DFT results

Within rev-vdW-DF2, a bilayer of GaSe-type In2SSe (S-In-In-Se from the bottom) in AbbA CaaC stacking (sites labeled bottom to top, uppercase for anions and lowercase for cations) (remark: not checked against measurements; sensitive to the choice of valence shells) is found to have a ΔE vs. AbbA BccB stacking of 2.96 meV per unit cell and an interlayer distance between facing atomic planes of 2.988 Å.

a bilayer of GaSe-type Ga2SSe (Se-Ga-Ga-S from the bottom) on GaS midway between AbbA BccB and AbbA CaaC stacking (stacking listed bottom to top, anions in uppercase, layers strained to a common in-plane lattice constant) was studied in r2SCAN+rVV10 (remark: not checked against measurements), where its ΔE vs. AbbA BccB stacking equals 11.48 meV per unit cell, its interlayer distance between facing atomic planes equals 3.384 Å and its potential step (top vacuum minus bottom vacuum) equals -213.8 mV.

Within r2SCAN+rVV10, a bilayer of GaSe-type GaInS2 (S-In-Ga-S from the bottom) on GaSe with its upper layer shifted 7/12 of the cell's long diagonal from AbbA AbbA stacking (sites lettered from the bottom, anions in capitals, strained to a common lattice, AbbA BccB is at 1/3) (remark: not checked against measurements) is found to have a ΔE vs. AbbA BccB stacking of 6.44 meV per unit cell, an interlayer distance between facing atomic planes of 3.251 Å and a potential step (top vacuum minus bottom vacuum) of 335.0 mV.

Within rev-vdW-DF2, a bilayer of GaSe-type GaInSe2 (Se-Ga-In-Se from the bottom) in AbbA AbbA stacking (sites labeled bottom to top, uppercase for anions and lowercase for cations) (remark: not checked against measurements; sensitive to the choice of valence shells) is found to have a ΔE vs. AbbA BccB stacking of 79.11 meV per unit cell and an interlayer distance between facing atomic planes of 3.807 Å.

Within r2SCAN+rVV10, a bilayer of GaSe-type Ga2SSe (S-Ga-Ga-Se from the bottom) midway between AbbA BccB and AbbA CaaC stacking (sites labeled bottom to top, uppercase for anions and lowercase for cations) (remark: not checked against measurements) is found to have a ΔE vs. AbbA BccB stacking of 14.33 meV per unit cell, an interlayer distance between facing atomic planes of 3.361 Å and a potential step (top vacuum minus bottom vacuum) of 431.0 mV.

a parallel bilayer of GaSe with its upper layer shifted 5/12 of the cell's long diagonal from AbbA AbbA stacking (at +4% biaxial strain, sites lettered from the bottom, anions in capitals, AbbA BccB is at 1/3) was studied in r2SCAN+rVV10 (remark: not checked against measurements), where its ΔE vs. AbbA BccB stacking equals 10.05 meV per unit cell, its interlayer distance between facing atomic planes equals 3.295 Å and its potential step (top vacuum minus bottom vacuum) equals -5.8 mV.